Calculated properties

When Ni2Al3 ALD (thermal, substrate: Al-terminated Ni2Al3(10-11), pulse 1: Ni(N,N'-dimethylacetamidinate)2, pulse 2: Al(CH3)3, pulse 3: H2) (doses: 10 Pa for 2 s then 100 Pa for 10 s then 100 Pa for 10 s, with 5 s purges, Me-amd: N,N'-dimethylacetamidinate) is calculated with a mean-field microkinetic model on RPBE//rev-vdW-DF2 (worse than guessing on published processes) (remark: this model missed its lab check; growth from the precursor alone may be false; the precursor already loosens a ligand as it lands; the model has no sink for the precursor's carbon, so any that stays limits growth; saturation is unsure, as dense layers rebuild the surface; no growth of Ni2Al3, with solid C favoured; that may be false, as this functional puts deposition too far uphill; not yet steady; a gap in growth may be false, as a full layer can jam in the model), the net Al gain per ALD cycle at a substrate temperature of 200 °C is 0.00 atoms/nm² and the net Ni gain per ALD cycle at a substrate temperature of 200 °C is 0.00 atoms/nm².
We ran a mean-field microkinetic model on optB88-vdW//rev-vdW-DF2 (worse than guessing on published processes) on thermal ALD of CuAl2 on Al/Cu-terminated θ-CuAl2(101) from Cu(P(CH3)3)(acac), then Al(CH3)3 (doses: 10 Pa for 2 s then 100 Pa for 10 s, with 5 s purges, acac: acetylacetonate) (remark: this model missed its lab check; growth from the precursor alone may be false; the precursor already loosens a ligand as it lands; the model has no sink for the precursor's carbon, so any that stays limits growth; saturation is unsure, as dense layers rebuild the surface; growth, off the film's composition, with solid C favoured; the co-reactant alone keeps depositing its own metal) and found that its net Al gain per ALD cycle at a substrate temperature of 300 °C is 0.16 atoms/nm² and its net Cu gain per ALD cycle at a substrate temperature of 300 °C is 0.35 atoms/nm².
We ran a mean-field microkinetic model on r²SCAN+rVV10//rev-vdW-DF2 (worse than guessing on published processes) on thermal ALD of CuAl on Al/Cu-terminated η2-CuAl(001) (axes b < c < a) from Cu(hfac)(vtms), then Al(N(CH3)2)3, then H2 (doses: 10 Pa for 2 s then 100 Pa for 10 s then 100 Pa for 10 s, with 5 s purges, hfac: hexafluoroacetylacetonate, vtms: vinyltrimethylsilane, SiC5H12) (remark: this model missed its lab check; the precursor already loosens a ligand as it lands; the model has no sink for the precursor's carbon, so any that stays limits growth; saturation is unsure, as dense layers rebuild the surface; growth, with solid Al2O3 favoured; the co-reactant alone keeps depositing its own metal) and found that its net Al gain per ALD cycle at a substrate temperature of 300 °C is 0.20 atoms/nm² and its net Cu gain per ALD cycle at a substrate temperature of 300 °C is 0.20 atoms/nm².
We ran a mean-field microkinetic model on RPBE//rev-vdW-DF2 (worse than guessing on published processes) on Ru(CO)5/Al(C2H5)3 thermal ALD of RuAl (Ru(CO)5 dosed first) on Al/Ru-terminated RuAl(110) (doses: 10 Pa for 2 s then 100 Pa for 10 s, with 5 s purges) (remark: this model missed its lab check; growth from the precursor alone may be false; the model has no sink for the precursor's carbon, so any that stays limits growth; unlimited, CVD-like growth from an endless supply of gas, off the film's composition, with solid C favoured) and found that its net Al gain per ALD cycle at a substrate temperature of 100 °C is 0.0061 atoms/nm², its net Ru gain per ALD cycle at a substrate temperature of 100 °C is 24 atoms/nm², its net Al gain per ALD cycle at a substrate temperature of 200 °C is 3.8 atoms/nm², its net Ru gain per ALD cycle at a substrate temperature of 200 °C is 280 atoms/nm², its net Al gain per ALD cycle at a substrate temperature of 300 °C is 15 atoms/nm² and its net Ru gain per ALD cycle at a substrate temperature of 300 °C is 1200 atoms/nm².
We ran a mean-field microkinetic model on optB88-vdW//rev-vdW-DF2 (worse than guessing on published processes) on a thermal ZrF4/Al(CH3)2Cl/H2 ALD process for ZrAl3 on the Al-terminated (110) face of D0₂₃-type ZrAl3 (doses: 10 Pa for 2 s then 100 Pa for 10 s then 100 Pa for 10 s, with 5 s purges) (remark: this model missed its lab check; saturation is unsure, as dense layers rebuild the surface; no growth of ZrAl3, with solid ZrC favoured; that may be false, as this functional puts deposition too far uphill) and found that its net Al gain per ALD cycle at a substrate temperature of 100 °C is -0.049 atoms/nm², its net Zr gain per ALD cycle at a substrate temperature of 100 °C is 0.00 atoms/nm², its net Al gain per ALD cycle at a substrate temperature of 200 °C is -0.014 atoms/nm² and its net Zr gain per ALD cycle at a substrate temperature of 200 °C is 0.00 atoms/nm².